Computed values

With r²SCAN+rVV10 on rev-vdW-DF2 geometries, we obtain for an ordered monolayer of the phosphonic acid C6H7O3P (R-PO(OH)2 → RPO3H* + ½ H2, R = phenyl) on bare Cu(111) (4.55 molecules per nm², 2 per cell) (remark: not checked against measurements) a SAM formation energy per molecule vs the unfunctionalized surface and gas-phase precursor (negative if exothermic) of -1.99 eV and a work function of the bare surface of 4.96 eV.
With BEEF-vdW on rev-vdW-DF2 geometries, we obtain for an ordered monolayer of the alkyne C10H18 (R-C≡CH → RCC* + ½ H2, R = octyl) on uncoated TiN(100) substrate (packing density 4.48 molecules/nm², 2 per supercell) (remark: not checked against measurements) a SAM formation energy per molecule vs the unfunctionalized surface and gas-phase precursor (negative if exothermic) of -0.80 eV and a work function of the bare surface of 3.14 eV.
With rev-vdW-DF2, we obtain for an ordered monolayer of the carboxylic acid C12H24O3 (R-COOH → RCOO* + ½ H2, R = 11-hydroxyundecyl) on clean Ru(0001) (packing density 4.54 molecules/nm², 2 per supercell) (remark: not checked against measurements) a SAM formation energy per molecule vs the unfunctionalized surface and gas-phase precursor (negative if exothermic) of -2.26 eV, a reaction energy per unit area relative to the uncoated surface and gas-phase molecules (negative = favorable) of -10.2 eV/nm² and a work function of the bare surface of 5.34 eV.
With rev-vdW-DF2, we obtain for an ordered monolayer of the alcohol C10H5F17O (R-OH → RO* + H*, R = 1H,1H,2H,2H-perfluorodecyl, H* on a surface anion) on adsorbate-free monoclinic WO3(001) surface (packing density 1.84 molecules/nm², 1 per supercell) (remark: not checked against measurements; protons moved, so the layer isn't quite the equation's product) a SAM formation energy per molecule vs the unfunctionalized surface and gas-phase precursor (negative if exothermic) of -1.85 eV and a reaction energy per unit area relative to the uncoated surface and gas-phase molecules (negative = favorable) of -3.4 eV/nm².
With r²SCAN+rVV10 on rev-vdW-DF2 geometries, we obtain for an ordered monolayer of the phosphonic acid C10H6F17O3P (R-PO(OH)2 → RPO3H* + H*, R = 1H,1H,2H,2H-perfluorodecyl, H* on a surface anion) on adsorbate-free monoclinic ZrO2(-111) surface (packing density 3.38 molecules/nm², 3 per supercell) (remark: not checked against measurements; protons moved, so the layer isn't quite the equation's product) a SAM formation energy per molecule vs the unfunctionalized surface and gas-phase precursor (negative if exothermic) of -4.03 eV.
With BEEF-vdW on rev-vdW-DF2 geometries, we obtain for an ordered monolayer of the aminosilane C16H21NSi (O-H* + R-SiMe2(NMe2) → O-SiMe2R* + HNMe2, R = biphenyl-4-yl) on SiO2(101) (α-cristobalite, 4.9 single Si-OH/nm²) (packing density 2.45 molecules/nm², 2 per supercell) (remark: not checked against measurements) a SAM formation energy per molecule vs the unfunctionalized surface and gas-phase precursor (negative if exothermic) of -1.20 eV.
Calculations on an ordered monolayer of the thiol C11H25NS (R-SH → RS* + H*, R = 11-aminoundecyl, H* on a surface anion) on clean α-Al2O3(0001) surface (packing density 2.56 molecules/nm², 1 per supercell) with optB88-vdW on rev-vdW-DF2 geometries (remark: not checked against measurements) yield a SAM formation energy per molecule vs the unfunctionalized surface and gas-phase precursor (negative if exothermic) of -2.78 eV.
With optB88-vdW on rev-vdW-DF2 geometries, we obtain for an ordered monolayer of the phosphonic acid C4H11O3P (R-PO(OH)2 → RPO3H* + ½ H2, R = butyl) on clean Ag(111) (packing density 4.63 molecules/nm², 1 per supercell) (remark: not checked against measurements) a SAM formation energy per molecule vs the unfunctionalized surface and gas-phase precursor (negative if exothermic) of -1.58 eV.
With BEEF-vdW on rev-vdW-DF2 geometries, we obtain for an ordered monolayer of the alcohol C8H18O (R-OH → RO* + ½ H2, R = octyl) on clean W(110) (packing density 4.04 molecules/nm², 2 per supercell) (remark: not checked against measurements) a SAM formation energy per molecule vs the unfunctionalized surface and gas-phase precursor (negative if exothermic) of -1.74 eV and a work function of the bare surface of 5.05 eV.
With r²SCAN+rVV10 on rev-vdW-DF2 geometries, we obtain for an ordered monolayer of the carboxylic acid C13H10O2 (R-COOH → RCOO* + H*, R = biphenyl-4-yl, H* on a surface anion) on pristine (101) face of TiO2 in the anatase structure (packing density 5.17 molecules/nm², 2 per supercell) (remark: not checked against measurements; protons moved, so the layer isn't quite the equation's product) a SAM formation energy per molecule vs the unfunctionalized surface and gas-phase precursor (negative if exothermic) of -1.65 eV.
With BEEF-vdW on rev-vdW-DF2 geometries, we obtain for an ordered monolayer of the phosphonic acid C12H11O3P (R-PO(OH)2 → RPO3H* + ½ H2, R = biphenyl-4-yl) on clean Mo(110) (packing density 3.58 molecules/nm², 1 per supercell) (remark: not checked against measurements) a SAM formation energy per molecule vs the unfunctionalized surface and gas-phase precursor (negative if exothermic) of -2.72 eV and a work function of the bare surface of 4.79 eV.
Calculations on an ordered monolayer of the phosphonic acid C8H19O3P (R-PO(OH)2 → RPO3* + H2, R = octyl) on clean Co(0001) (packing density 3.81 molecules/nm², 1 per supercell) with BEEF-vdW on rev-vdW-DF2 geometries (remark: not checked against measurements) yield a SAM formation energy per molecule vs the unfunctionalized surface and gas-phase precursor (negative if exothermic) of -0.92 eV and a work function of the bare surface of 5.14 eV.
Calculations on an ordered monolayer of the alkene C13H26 (Ge-H* + R-CH=CH2 → Ge-CH2CH2R*, R = undecyl) on Ge(100)-(2×1), with one H on each dimer atom (3.13 molecules per nm², 1 per cell) with rev-vdW-DF2 (remark: not checked against measurements) yield a SAM formation energy per molecule vs the unfunctionalized surface and gas-phase precursor (negative if exothermic) of -2.22 eV and a reaction energy per unit area relative to the uncoated surface and gas-phase molecules (negative = favorable) of -6.9 eV/nm².
Calculations on an ordered monolayer of the carboxylic acid C9H18O2 (R-COOH → RCOO* + H*, R = octyl, H* on a surface anion) on adsorbate-free monoclinic HfO2(001) surface (packing density 3.79 molecules/nm², 1 per supercell) with optB88-vdW on rev-vdW-DF2 geometries (remark: not checked against measurements; includes a rearrangement of the surface) yield a SAM formation energy per molecule vs the unfunctionalized surface and gas-phase precursor (negative if exothermic) of -3.34 eV.
With optB88-vdW on rev-vdW-DF2 geometries, we obtain for an ordered monolayer of the phosphonic acid C7H9O3P (R-PO(OH)2 → RPO3H* + H*, R = benzyl, H* on a surface anion) on uncoated Cu2O(111) substrate (packing density 3.23 molecules/nm², 1 per supercell) (remark: not checked against measurements; a non-stoichiometric surface may be more stable; includes a rearrangement of the surface) a SAM formation energy per molecule vs the unfunctionalized surface and gas-phase precursor (negative if exothermic) of -2.85 eV.
With rev-vdW-DF2, we obtain for an ordered monolayer of the thiol C6HF5S (R-SH → RS* + ½ H2, R = pentafluorophenyl) on clean Au(111) (packing density 2.75 molecules/nm², 1 per supercell) (remark: not checked against measurements; without the metal adatoms that real thiolates bind; without the herringbone reconstruction) a SAM formation energy per molecule vs the unfunctionalized surface and gas-phase precursor (negative if exothermic) of -0.78 eV and a reaction energy per unit area relative to the uncoated surface and gas-phase molecules (negative = favorable) of -2.1 eV/nm².
Calculations on an ordered monolayer of the alkyne C14H26 (Si-H* + R-C≡CH → Si-CH=CHR*, R = dodecyl) on H-terminated Si(111) (one H per surface Si atom) (packing density 3.13 molecules/nm², 2 per supercell) with BEEF-vdW on rev-vdW-DF2 geometries (remark: not checked against measurements) yield a SAM formation energy per molecule vs the unfunctionalized surface and gas-phase precursor (negative if exothermic) of -2.61 eV.
With rev-vdW-DF2, we obtain for an ordered monolayer of the aminosilane C10H17NSi (O-H* + R-SiMe2(NMe2) → O-SiMe2R* + HNMe2, R = phenyl) on β-Si3N4(0001) with 6.0 OH and 6.0 NH per nm² (2 molecules per nm², 1 per cell) (remark: not checked against measurements) a SAM formation energy per molecule vs the unfunctionalized surface and gas-phase precursor (negative if exothermic) of -1.14 eV and a reaction energy per unit area relative to the uncoated surface and gas-phase molecules (negative = favorable) of -2.3 eV/nm².